Simulation summary

Ru48W12C40 in amorphous form, melt-quenched
functional: DFT (PBEsol)
remark: some light atoms bonded to each other; a learned potential made the glass
typical W–W nearest-neighbor distance: 2.96 Å
typical interatomic distance from tungsten to the closest carbon: 2.07 Å
typical interatomic distance from tungsten to the closest ruthenium: 2.64 Å
typical C–C nearest-neighbor distance: 2.76 Å
typical interatomic distance from carbon to the closest ruthenium: 2.01 Å
typical Ru–Ru nearest-neighbor distance: 2.64 Å

AlNi (Pm-3m), random distribution of W on the Al sublattice, 11.8 per 100 lattice sites, or 24% of the Al sites
functional: DFT (PBEsol)
typical W–W nearest-neighbor distance: 2.61 Å
typical distance d(W–Al) to the closest Al atom: 2.85 Å
typical distance d(W–Ni) to the closest Ni atom: 2.49 Å
typical Al–Al nearest-neighbor distance: 2.82 Å
typical distance d(Al–Ni) to the closest Ni atom: 2.44 Å
typical Ni–Ni nearest-neighbor distance: 2.75 Å

amorphous Ru48W12N40, melt-quenched
functional: DFT (PBEsol)
remark: a learned potential made the glass
typical W–W nearest-neighbor distance: 3.30 Å
typical interatomic distance from tungsten to the closest nitrogen: 1.97 Å
typical interatomic distance from tungsten to the closest ruthenium: 2.65 Å
typical N–N nearest-neighbor distance: 2.63 Å
typical interatomic distance from nitrogen to the closest ruthenium: 1.98 Å
typical Ru–Ru nearest-neighbor distance: 2.58 Å